With r2SCAN, we obtain for tetragonal spinel copper chromite a lead of the best altermagnetic order over the best other of 1.3 meV per magnetic atom, a mean altermagnetic splitting of 0.039 eV and a largest altermagnetic splitting of 0.25 eV.
Calculations on KFe3O5 (No. 155) with r2SCAN+U yield a lead of the best altermagnetic order over the best other of 30.6 meV per magnetic atom and a largest altermagnetic splitting of 0.06 eV.
Calculations on NaMn2AsS (No. 99) with r2SCAN yield a lead of the best altermagnetic order over the best other of -0.1 meV per magnetic atom, a mean altermagnetic splitting of 0.319 eV and a largest altermagnetic splitting of 0.77 eV.
Calculations on Ba3Fe8Ge3As5 (No. 38) with r2SCAN yield a lead of the best altermagnetic order over the best other of 8.1 meV per magnetic atom, a mean altermagnetic splitting of 0.031 eV, a largest altermagnetic splitting of 0.33 eV and a spin polarisation of a current along its best direction of 10 %.
Calculations on rhombohedral FeF3 (R-3c) with r2SCAN+U yield a lead of the best altermagnetic order over the best other of 41.2 meV per magnetic atom and a largest altermagnetic splitting of 0.14 eV.
With r2SCAN+U, we obtain for KCoO2 (No. 122) a lead of the best altermagnetic order over the best other of 62.0 meV per magnetic atom, a mean altermagnetic splitting of 0.012 eV and a largest altermagnetic splitting of 0.14 eV.
With PBE+U, we obtain for CoCrVO5 (C2/c) a lead of the best altermagnetic order over the best other of 1.5 meV per magnetic atom, a mean altermagnetic splitting of 0.071 eV and a largest altermagnetic splitting of 0.44 eV.
Calculations on MgCoTe2 (No. 122) with r2SCAN+rVV10 yield a lead of the best altermagnetic order over the best other of 16.5 meV per magnetic atom.
With r2SCAN+U, we obtain for CoO (P63/mmc) a lead of the best altermagnetic order over the best other of 11.1 meV per magnetic atom.
With PBE, we obtain for Ti4Fe2Ge3 (No. 38) a lead of the best altermagnetic order over the best other of -6.9 meV per magnetic atom, a mean altermagnetic splitting of 0.050 eV, a largest altermagnetic splitting of 0.36 eV and a spin polarisation of a current along its best direction of 17 %.
Calculations on MnFeO2(OH)2 (No. 43) with PBE+U yield a lead of the best altermagnetic order over the best other of 0.3 meV per magnetic atom, a mean altermagnetic splitting of 0.065 eV and a largest altermagnetic splitting of 0.26 eV.
With r2SCAN+U, we obtain for RaBaFe4O8 (No. 149) a lead of the best altermagnetic order over the best other of 52.0 meV per magnetic atom and a largest altermagnetic splitting of 0.06 eV.